Compound, Symmetry, System, Theory, Remark, Calculated minimum direct energy gap [eV], measured
hafnium(IV) oxide, "Pca21, #29", -, PBE, -, 4.580, HfO2 (phase not stated): smallest direct gap 5.9 eV
Mg2ZrHfS6, R3, -, r2SCAN, -, 2.362, -
pyrochlore yttrium hafnate, -, at 16 GPa, HSE06@PBE, -, 4.694, -
K2Sb4S7, "C2/c, #15", -, HSE06@PBE, -, 2.414, -
MoSSe, "P63mc, #186", +0.75% equibiaxial strain in (0001), HSE06@PBE, -, 1.998, -
lanthanum yttriate, "P-3m1, #164", -3% equibiaxial strain in (0001), PBEsol, -, 3.999, -
CdMg4O5, "I-4m2, #119", -, r2SCAN, -, 2.350, -
19H-carborundum, -, "+1% (10-10) biaxial strain, out-of-plane dimension fixed", HSE06@PBE, -, 4.130, "unstrained SiC (cubic, F-43m): smallest direct gap 6.0 eV (300 K)"
YAlN2, "P4/mmm, #123", cell parameters taken from ScAlN2, HSE03, "doubtful: the step to a band edge, which was taken from another method's bands, may not hold here", 1.216, -
wurtzite zinc monosulfide, -, +2% equibiaxial strain in (0001), HSE06@PBE, -, 3.060, "unstrained ZnS (2H, P63mc): band gap 3.91 eV (2 K, gap at Gamma)"
Pb2InNbO6, Amm2, -2% biaxial strain in the (100) plane, HSE06, -, 4.076, -
GaSb4As5, "Cm, #8", -, HSE06@PBE, -, 1.278, -